{"compound": "hydroxylated wurtzite ZnO(0001), with 5.6 bridging OH per nm²", "system": "surface Zn atom (bonded to 3 O, and to O of the adsorbate; 1.5 Å below the adsorbate-free surface's top heavy atom) beside the adsorbed product of the step O-Sn(iPr)(NMe2)2* + H2O → O-Sn(iPr)(NMe2)(OH)* + HNMe2 (earlier: Sn(iPr)(NMe2)3 binds at O-H and loses NMe2 as HNMe2), coverage 0.92 per nm²", "method": "r2SCAN ΔSCF on r2SCAN+rVV10 geometries", "remark": "its lab check passed, but had no case like this; the slab has an unscreened polarization field; the slab's own field lowers the top's lines by roughly 0.2 eV against the substrate's; its calibration, in a metal, may not carry over; the product may have lower forms", "Zn 2p3/2 core ionization energy (relative to the vacuum level of the surface with no adsorbate, calibrated using one experimental peak) [eV]": 1023.99}
{"compound": "bare zinc-blende ZnS(110)", "system": "surface Zn atom (bonded to 3 S, and to Cl of the adsorbate; 2.2 Å below the adsorbate-free surface's top heavy atom) beside reacted SiCl4 (split into Cl3Si (on S and Zn) and Cl (on Zn)), coverage 0.82 per nm²", "method": "r2SCAN ΔSCF on r2SCAN+rVV10 geometries", "remark": "its lab check passed, but had no case like this; its calibration, in a metal, may not carry over; other products may be lower", "Zn 2p3/2 core ionization energy (relative to the vacuum level of the surface with no adsorbate, calibrated using one experimental peak) [eV]": 1027.61}